DFT results

CdTe (cadmium telluride) (#216), in biaxial tension in (111), equal strains in the plane, free along its normal by PBEsol (remark: not checked against measurements; in r2SCAN an instability sets in before the peak) -> ideal biaxial strength (first maximum of the true stress) 6.87 GPa, biaxial engineering strain at peak stress 20 %
one Cd atom on free-standing monolayer 1T-HfS2 with one S vacancy in the upper face by HSE06+rVV10 on r2SCAN+rVV10 geometries (remark: the same calculation in r2SCAN+rVV10 missed its lab check) -> E_b at the lowest-energy site, relative to the free atom (positive = bound) 1.25 eV, transition-state energy for penetration relative to the free atom 2.45 eV, energy of the lowest-energy site referenced to the adatom on the pristine sheet -1.03 eV, saddle-point energy for permeation through the sheet, relative to an adatom on the pristine sheet 2.67 eV
adsorbed Au monomer on ML 1T-HfSe2 by r2SCAN+rVV10 (remark: may depend on the cell and k-mesh) -> minimum adatom–Se distance in the ground-state adsorption geometry 2.49 Å, height h at the preferred adsorption site, above the top atom of the clean surface 0.48 Å, Bader charge in the most favourable adsorption site -0.22 e, magnitude of the adatom's Hirshfeld magnetic moment (spin only) at the lowest-energy site 0.02 μB
amorphous indium gallium zinc oxide with an atomic ratio of In:Ga:Zn = 2:1:1, O atom (bonded to 2 Ga and 2 Zn; 2.90 Å from the defect) at an O vacancy holding one H (charge -1; as H on metal; the missing O was bonded to 1 Ga and 2 Zn; nearest metals Zn at 1.6 Å, Ga at 1.6 Å, Zn at 2.6 Å, Zn at 2.7 Å and Zn at 3.4 Å) by HSE06 on r2SCAN geometries (remark: such values missed their lab check; a learned potential made the glass; it may ionize in a larger cell; metals trap two of the electrons, and in HSE06 such forms are almost never as stable as charge +1) -> C_Q (e²qQ/h) of ¹⁷O -2.29 MHz